Simulation summary

| Compound | Symmetry | Functional | Formation energy per atom [eV per atom] |
|---|---|---|---|
| Pt2TeSe4 | P31m | r²SCAN+rVV10 | -0.36 |
| BaCo2GeO6 | Cmcm | r²SCAN+U | -1.92 |
| double perovskite Ba2CaIrO6 | - | DFT (r2SCAN) | -2.40 |
| Pt2Au2ZrO5 | Pmn21 | DFT (r2SCAN) | -1.30 |